## PtSi (space group No. 62), free-standing 1.19 nm thick (001) film, [010] transport at 300 K, 16 atomic layers, two Si-terminated surfaces with an as-cut outer Si–Pt interlayer distance of 0.66 Å
PBEsol on rescaled r2SCAN geometries results
remark: not checked against measurements
ballistic conductance normalised to width: 7.23 G₀/nm
ballistic conductance per unit area: 0.472 ×10¹⁵ S/m²
ballistic conductance per area normalized to the bulk value: 1.09
ratio of electrical conductivity to that of the bulk for a common constant relaxation time: 0.978

## NbAs (space group No. 109), free-standing 1.18 nm thick (001) film, 8-atomic-layer asymmetric slab, ordered O adsorption on the Nb-terminated top side at 8.3 × 10¹⁴ atoms/cm², 300 K, conduction along the low-conductance in-plane <100> axis
PBEsol on rescaled r2SCAN geometries results
remark: not checked against measurements
conductance per unit width in the ballistic limit (Fermi energy shifted by -0.2 eV): 6.43 G₀/nm
conductance per unit width in the ballistic limit (Fermi energy shifted by -0.1 eV): 6.10 G₀/nm
conductance per unit width in the ballistic limit (Fermi energy shifted by +0.1 eV): 3.94 G₀/nm
conductance per unit width in the ballistic limit (Fermi energy shifted by +0.2 eV): 3.83 G₀/nm

## WSi2 (space group I4/mmm), free-standing 2.97 nm thick (101) film, 30 atomic layers, both faces Si-terminated and cut 0.99 Å above the next W layer, 300 K, current along [1-1-1]
RPBE on rescaled r2SCAN geometries results
remark: not checked against measurements
conductance per unit width in the ballistic limit (Fermi energy shifted by -0.2 eV): 10.3 G₀/nm
conductance per unit width in the ballistic limit (Fermi energy shifted by -0.1 eV): 9.47 G₀/nm
conductance per unit width in the ballistic limit (Fermi energy shifted by +0.1 eV): 8.15 G₀/nm
conductance per unit width in the ballistic limit (Fermi energy shifted by +0.2 eV): 6.87 G₀/nm

## Mo (space group No. 229), free-standing 1.78 nm thick (110) film, 8 atomic layers thick, [1-1-1] transport direction, T = 300 K
RPBE on rescaled r2SCAN geometries results
remark: not checked against measurements
ballistic conductance normalised to width: 30.6 G₀/nm
ballistic conductance per unit area: 1.32 ×10¹⁵ S/m²
ballistic conductance per area normalized to the bulk value: 1.08
ratio of electrical conductivity to that of the bulk for a common constant relaxation time: 0.906

## Cu (space group No. 225), free-standing 0.62 nm thick (111) film, 3 atomic planes, ordered array of 9 H adatoms per nm² on the upper surface, at 300 K, current flow in the [1-21] direction
RPBE on rescaled r2SCAN geometries results
remark: not checked against measurements
conductance per unit width in the ballistic limit (Fermi energy shifted by -0.2 eV): 7.37 G₀/nm
conductance per unit width in the ballistic limit (Fermi energy shifted by -0.1 eV): 6.68 G₀/nm
conductance per unit width in the ballistic limit (Fermi energy shifted by +0.1 eV): 5.86 G₀/nm
conductance per unit width in the ballistic limit (Fermi energy shifted by +0.2 eV): 6.56 G₀/nm

## NiAl (space group Pm-3m), free-standing 0.74 nm thick (111) film, 9 atomic layers, both faces Al-terminated, with 7.1 H atoms/nm² adsorbed in an ordered layer on the top face, 300 K, current along [1-21]
RPBE on rescaled r2SCAN geometries results
remark: not checked against measurements
ballistic conductance normalised to width: 7.06 G₀/nm
ballistic conductance per unit area: 0.722 ×10¹⁵ S/m²
ballistic conductance per area normalized to the bulk value: 0.712
ratio of electrical conductivity to that of the bulk for a common constant relaxation time: 0.573
ballistic conductance normalised by that of the bare film for the same transport direction: 0.718

## RuAl (space group Pm-3m), free-standing 0.75 nm thick (100) film, 5 atomic layers, both faces Al-terminated, with 5.6 O atoms/nm² adsorbed in an ordered layer on the top face, 300 K, current along [010]
DFT (r2SCAN) results
remark: not checked against measurements
conductance per unit width in the ballistic limit (Fermi energy shifted by -0.2 eV): 5.45 G₀/nm
conductance per unit width in the ballistic limit (Fermi energy shifted by -0.1 eV): 5.68 G₀/nm
conductance per unit width in the ballistic limit (Fermi energy shifted by +0.1 eV): 4.56 G₀/nm
conductance per unit width in the ballistic limit (Fermi energy shifted by +0.2 eV): 3.91 G₀/nm

## Pt (space group No. 225), free-standing 1.76 nm thick (100) film, 9 atomic layers thick, [011] transport direction, T = 300 K
RPBE on rescaled PBEsol geometries results
remark: not checked against measurements
conductance per unit width in the ballistic limit (Fermi energy shifted by -0.2 eV): 38.7 G₀/nm
conductance per unit width in the ballistic limit (Fermi energy shifted by -0.1 eV): 37.9 G₀/nm
conductance per unit width in the ballistic limit (Fermi energy shifted by +0.1 eV): 32.3 G₀/nm
conductance per unit width in the ballistic limit (Fermi energy shifted by +0.2 eV): 29.4 G₀/nm

## MoP (space group No. 187), free-standing 3.02 nm thick (0001) film, 19 atomic planes, both outermost planes Mo, [11-20] transport at 300 K
PBEsol + non-self-consistent spin-orbit coupling on rescaled r2SCAN geometries results
remark: not checked against measurements
ballistic conductance normalised to width: 23.9 G₀/nm
ballistic conductance per unit area: 0.616 ×10¹⁵ S/m²
ballistic conductance per area normalized to the bulk value: 0.982
ratio of electrical conductivity to that of the bulk for a common constant relaxation time: 0.691

## NiSi2 (space group No. 225), free-standing 0.62 nm thick (111) film, [1-21] transport at 300 K, 6 atomic layers, two Si-terminated surfaces with an as-cut outer Si–Ni interlayer distance of 0.78 Å
PBEsol on rescaled r2SCAN geometries results
remark: not checked against measurements; a slightly lower magnetic state may exist
conductance per unit width in the ballistic limit (Fermi energy shifted by -0.2 eV): 3.77 G₀/nm
conductance per unit width in the ballistic limit (Fermi energy shifted by -0.1 eV): 3.92 G₀/nm
conductance per unit width in the ballistic limit (Fermi energy shifted by +0.1 eV): 5.61 G₀/nm
conductance per unit width in the ballistic limit (Fermi energy shifted by +0.2 eV): 5.46 G₀/nm

## Ir (space group No. 225), free-standing 1.11 nm thick (111) film, 5 atomic planes, ordered array of 7.8 F adatoms per nm² on the upper surface, at 300 K, current flow in the [1-21] direction
PBEsol on rescaled r2SCAN geometries results
remark: not checked against measurements
ballistic conductance normalised to width: 22.0 G₀/nm
ballistic conductance per unit area: 1.54 ×10¹⁵ S/m²
ballistic conductance per area normalized to the bulk value: 0.759
ratio of electrical conductivity to that of the bulk for a common constant relaxation time: 0.548
ballistic conductance normalised by that of the bare film for the same transport direction: 0.861

## NiSi (space group No. 62), free-standing 1.17 nm thick (010) film, 7 atomic planes, ordered array of 3.5 N adatoms per nm² on the upper surface, at 300 K, current flow in the [100] direction
RPBE on rescaled r2SCAN geometries results
remark: not checked against measurements
conductance per unit width in the ballistic limit (Fermi energy shifted by -0.2 eV): 6.85 G₀/nm
conductance per unit width in the ballistic limit (Fermi energy shifted by -0.1 eV): 6.73 G₀/nm
conductance per unit width in the ballistic limit (Fermi energy shifted by +0.1 eV): 7.20 G₀/nm
conductance per unit width in the ballistic limit (Fermi energy shifted by +0.2 eV): 7.78 G₀/nm

## Al (space group No. 225), free-standing 1.15 nm thick (111) film, 5 atomic planes, ordered array of 7.3 Cl adatoms per nm² on the upper surface, at 300 K, current flow in the [10-1] direction
RPBE on rescaled r2SCAN geometries results
remark: not checked against measurements; the adsorbed atoms are so close that they probably repel and overlap
ballistic conductance normalised to width: 14.2 G₀/nm
ballistic conductance per unit area: 0.938 ×10¹⁵ S/m²
ballistic conductance per area normalized to the bulk value: 0.651
ratio of electrical conductivity to that of the bulk for a common constant relaxation time: 0.407
ballistic conductance normalised by that of the bare film for the same transport direction: 0.701

## CoSi (space group P213), free-standing 1.1 nm thick (100) film, 20 atomic layers, both faces Co/Si-terminated and cut 0.87 Å above the next Co/Si layer, 300 K, current along the less conductive in-plane <100> axis
PBEsol on rescaled r2SCAN geometries results
remark: not checked against measurements; functionals differ widely on its moments
ballistic conductance normalised to width: 4.77 G₀/nm
ballistic conductance per unit area: 0.337 ×10¹⁵ S/m²
ballistic conductance per area normalized to the bulk value: 4.46
ratio of electrical conductivity to that of the bulk for a common constant relaxation time: 3.69

## Ag (space group No. 225), free-standing 0.73 nm thick (110) film, 5 atomic layers thick, [1-10] transport direction, T = 300 K
PBEsol + non-self-consistent spin-orbit coupling on rescaled r2SCAN geometries results
remark: not checked against measurements
conductance per unit width in the ballistic limit (Fermi energy shifted by -0.2 eV): 8.79 G₀/nm
conductance per unit width in the ballistic limit (Fermi energy shifted by -0.1 eV): 8.93 G₀/nm
conductance per unit width in the ballistic limit (Fermi energy shifted by +0.1 eV): 9.14 G₀/nm
conductance per unit width in the ballistic limit (Fermi energy shifted by +0.2 eV): 8.97 G₀/nm

## Ru (space group P63/mmc), free-standing 1.71 nm thick (0001) film, 8 atomic layers, 300 K, current along [1-100]
PBEsol on rescaled r2SCAN geometries results
remark: not checked against measurements
ballistic conductance normalised to width: 33.4 G₀/nm
ballistic conductance per unit area: 1.53 ×10¹⁵ S/m²
ballistic conductance per area normalized to the bulk value: 1.08
ratio of electrical conductivity to that of the bulk for a common constant relaxation time: 0.905

## Rh (space group Fm-3m), free-standing 1.14 nm thick (100) film, 6 atomic layers, with 6.9 H atoms/nm² adsorbed in an ordered layer on the top face, 300 K, current along [001]
DFT (r2SCAN) results
remark: not checked against measurements
ballistic conductance normalised to width: 22.1 G₀/nm
ballistic conductance per unit area: 1.50 ×10¹⁵ S/m²
ballistic conductance per area normalized to the bulk value: 0.632
ratio of electrical conductivity to that of the bulk for a common constant relaxation time: 0.417
ballistic conductance normalised by that of the bare film for the same transport direction: 0.797

## AlIr (space group No. 221), free-standing 1.82 nm thick (111) film, 21 atomic planes, both outermost planes Al, [10-1] transport at 300 K
PBEsol + non-self-consistent spin-orbit coupling on rescaled r2SCAN geometries results
remark: not checked against measurements
conductance per unit width in the ballistic limit (Fermi energy shifted by -0.2 eV): 10.1 G₀/nm
conductance per unit width in the ballistic limit (Fermi energy shifted by -0.1 eV): 9.23 G₀/nm
conductance per unit width in the ballistic limit (Fermi energy shifted by +0.1 eV): 7.72 G₀/nm
conductance per unit width in the ballistic limit (Fermi energy shifted by +0.2 eV): 6.46 G₀/nm

## AlPt (space group No. 198), free-standing 1.13 nm thick (111) film, 16 atomic layers thick, inequivalent surfaces, Pt termination on top, cleaved 0.87 Å above the next Al plane, current in the [1-21] direction at 300 K
PBEsol on rescaled r2SCAN geometries results
remark: not checked against measurements
conductance per unit width in the ballistic limit (Fermi energy shifted by -0.2 eV): 3.51 G₀/nm
conductance per unit width in the ballistic limit (Fermi energy shifted by -0.1 eV): 3.31 G₀/nm
conductance per unit width in the ballistic limit (Fermi energy shifted by +0.1 eV): 3.78 G₀/nm
conductance per unit width in the ballistic limit (Fermi energy shifted by +0.2 eV): 3.19 G₀/nm

## ScAl3 (space group No. 221), free-standing 3.07 nm thick (111) film, 13 atomic layers thick, [1-21] transport direction, T = 300 K
PBEsol on rescaled r2SCAN geometries results
remark: not checked against measurements
conductance per unit width in the ballistic limit (Fermi energy shifted by -0.2 eV): 17.6 G₀/nm
conductance per unit width in the ballistic limit (Fermi energy shifted by -0.1 eV): 15.3 G₀/nm
conductance per unit width in the ballistic limit (Fermi energy shifted by +0.1 eV): 14.8 G₀/nm
conductance per unit width in the ballistic limit (Fermi energy shifted by +0.2 eV): 15.2 G₀/nm

## Ta (space group Im-3m), free-standing 1.17 nm thick (110) film, 5 atomic layers, 300 K, current along [1-1-1]
PBEsol + non-self-consistent spin-orbit coupling on rescaled r2SCAN geometries results
remark: not checked against measurements
ballistic conductance normalised to width: 19.9 G₀/nm
ballistic conductance per unit area: 1.33 ×10¹⁵ S/m²
ballistic conductance per area normalized to the bulk value: 0.732
ratio of electrical conductivity to that of the bulk for a common constant relaxation time: 0.557

## CoSi2 (space group Fm-3m), free-standing 1.23 nm thick (111) film, 12 atomic layers, both faces Si-terminated and cut 0.77 Å above the next Co layer, with 8.2 N atoms/nm² adsorbed in an ordered layer on the top face, 300 K, current along [10-1]
PBEsol on rescaled r2SCAN geometries results
remark: not checked against measurements
ballistic conductance normalised to width: 10.9 G₀/nm
ballistic conductance per unit area: 0.691 ×10¹⁵ S/m²
ballistic conductance per area normalized to the bulk value: 0.860
ratio of electrical conductivity to that of the bulk for a common constant relaxation time: 0.554
ballistic conductance normalised by that of the bare film for the same transport direction: 0.809

## AlRh (space group No. 221), free-standing 1.05 nm thick (110) film, 5 atomic planes, ordered array of 8 N adatoms per nm² on the upper surface, at 300 K, current flow in the [1-10] direction
PBEsol on rescaled r2SCAN geometries results
remark: not checked against measurements; functionals differ widely on its moments
conductance per unit width in the ballistic limit (Fermi energy shifted by -0.2 eV): 7.16 G₀/nm
conductance per unit width in the ballistic limit (Fermi energy shifted by -0.1 eV): 6.45 G₀/nm
conductance per unit width in the ballistic limit (Fermi energy shifted by +0.1 eV): 4.90 G₀/nm
conductance per unit width in the ballistic limit (Fermi energy shifted by +0.2 eV): 4.30 G₀/nm

## W (space group Im-3m), free-standing 1.83 nm thick (111) film, 20 atomic layers, 300 K, current along [1-21]
PBEsol on rescaled r2SCAN geometries results
remark: not checked against measurements
ballistic conductance normalised to width: 9.47 G₀/nm
ballistic conductance per unit area: 0.403 ×10¹⁵ S/m²
ballistic conductance per area normalized to the bulk value: 0.426
ratio of electrical conductivity to that of the bulk for a common constant relaxation time: 0.223